DFT results

Compound & Space group & Case & Functional & Result \\
\hline
SiSe2 & P-4m2 & sheet, 2 layers & HSE06+BSE & ground-state direct-exciton binding energy 0.627 eV \\
NaLiCaBr$_{4}$ & Cm & - & HSE06+BSE & ground-state direct-exciton binding energy 0.863 eV; optical gap (lowest bright exciton) 5.015 eV; RI at 589 nm (incl. excitons) 1.920 \\
Al$_{2}$MoO$_{6}$ (001) surface & P4$_{2}$/mnm & 4.3 Å thick film & HSE06+BSE & ground-state direct-exciton binding energy 1.678 eV; optical gap (lowest bright exciton) 2.255 eV \\
Cs$_{2}$BrClF$_{12}$ & R$\bar{3}$ & - & G0W0+BSE & ground-state direct-exciton binding energy 3.119 eV; optical gap (lowest bright exciton) 4.989 eV; RI at 589 nm (incl. excitons) 1.571 \\